Calculated properties

LiCaGaF6 in No. 163, (10-11) surface plane by r2SCAN -> E_surf 0.69 J m⁻²
La4PdCu3 in No. 25, (111) surface plane by PBEsol -> E_surf 0.93 J m⁻²
LuPt2Cu3 in No. 191, (21-31) surface plane by r2SCAN+rVV10 -> E_surf 2.00 J m⁻²
Y2InN in No. 194, (10-11) surface plane by r2SCAN -> E_surf 1.11 J m⁻²
Ba6ThO8 in No. 225, (111) surface plane by r2SCAN -> E_surf 0.69 J m⁻²
Hf2NiAl3 in No. 166, (11-20) surface plane by r2SCAN -> E_surf 2.06 J m⁻²
ordered Ga0.75Al0.25Sb in No. 121, (001) surface plane by r2SCAN -> E_surf 0.74 J m⁻²
ZrP2O6F2 in No. 164, (0001) surface plane by r2SCAN+D4 -> E_surf 0.12 J m⁻²
NiZnGa in No. 131, (112) surface plane, ISPIN = 1 by r2SCAN -> E_surf 1.43 J m⁻²
Cu2HgSnTe3Se in Cm, (010) surface by r2SCAN -> E_surf 0.34 J m⁻²
sidorenkite (Na3Mn(CO3)(PO4)), (100) surface plane by r2SCAN+U+rVV10 -> E_surf 0.64 J m⁻²
MnIr7 in No. 225, (111) surface plane by r2SCAN -> E_surf 2.43 J m⁻²
ZrPd2Zn in No. 59, (100) surface plane by r2SCAN -> E_surf 1.57 J m⁻²
CaMn2F6 in No. 136, (100) surface plane by r2SCAN -> E_surf 0.62 J m⁻²
AgCuHgGeTe4 in No. 82, (102) surface plane by r2SCAN -> E_surf 0.30 J m⁻²
HoSbO4 in P-1, (102) surface by r2SCAN -> E_surf 1.34 J m⁻²
ZrTaN2 in P4/mmm, (110) surface by r2SCAN+rVV10 -> E_surf 1.68 J m⁻²
Gd2Si2O7 in No. 14, (001) surface plane by r2SCAN -> E_surf 0.87 J m⁻²
Sc5Pd2Ga5 in No. 71, (010) surface plane by r2SCAN -> E_surf 1.29 J m⁻²
Hf4AlC2 in No. 63, (023) surface plane by PBEsol -> E_surf 2.19 J m⁻²
V2Mo13 in P-1, (1-21) surface by r2SCAN -> E_surf 3.05 J m⁻²
AgZn2AlO4 in No. 31, (010) surface plane by r2SCAN+rVV10 -> E_surf 1.13 J m⁻²
LiAg7 in No. 123, (001) surface plane by r2SCAN -> E_surf 0.97 J m⁻²
VMnFe4Si2 in No. 166, (0001) surface plane by r2SCAN -> E_surf 2.31 J m⁻²